DFT results

- amorphous SiO₂ with 4.1×10¹⁴ OH/cm², reaction RuCpEt(CO)2 → Ru(C5H5)Et(CO)* + CO (RuCpEt(CO)2 = dicarbonyl(cyclopentadienyl)(ethyl)ruthenium), 10 Pa gas pressure, 1.45 nm² cell: transition-state theory on optB88-vdW//r2SCAN+rVV10 (remark: r2SCAN+rVV10 missed its lab check on sticking probabilities; one patch of a glass that a learned potential made; the slab has a lower form; with estimated vibrations) log10 of the site-normalised net rate (s⁻¹) at 150 °C, parallel reactions not considered -13.8, log10 of the site-normalised net rate (s⁻¹) at 250 °C, parallel reactions not considered -11.2, log10 of the site-normalised net rate (s⁻¹) at 350 °C, parallel reactions not considered -9.5, log10 of the site-normalised net rate (s⁻¹) at 450 °C, parallel reactions not considered -8.3
- bare Ru(0001) slab, reaction AlH3(NMe3) → AlH2(NMe3)* + H* (AlH3(NMe3) = trihydrido(trimethylamine)aluminium), 10 Pa gas pressure, 1.01 nm² cell: transition-state theory on rev-vdW-DF2//r2SCAN+rVV10 (remark: this method missed its lab check on sticking probabilities; assumes that the H is carried off) log10 of the site-normalised net rate (s⁻¹) at 150 °C, parallel reactions not considered 4.4, log10 of the site-normalised net rate (s⁻¹) at 250 °C, parallel reactions not considered 4.4, log10 of the site-normalised net rate (s⁻¹) at 350 °C, parallel reactions not considered 4.3, log10 of the site-normalised net rate (s⁻¹) at 450 °C, parallel reactions not considered 4.3
- amorphous Si3N4 with 4.3 NH2 and 4.3 NH per nm², reaction N-H* + Hf(NO3)4 → N-Hf(NO3)3* + HNO3 at a full inhibitor layer of acetic acid (bound by AcOH + NH2* → C2H3O2* + NH3; 4.3 per nm²), 1.16 nm² cell, gas at 10 Pa: transition-state theory on rev-vdW-DF2//r2SCAN+rVV10 (remark: not checked against measurements; from a constrained structure, not a true saddle; its edge-sharing tetrahedra may be unusually reactive; one patch of a glass that a learned potential made; the slab has a lower form; with estimated vibrations) log10 of the site-normalised net rate (s⁻¹) at 150 °C, parallel reactions not considered -13.7, log10 of the site-normalised net rate (s⁻¹) at 250 °C, parallel reactions not considered -11.7, log10 of the site-normalised net rate (s⁻¹) at 350 °C, parallel reactions not considered -10.4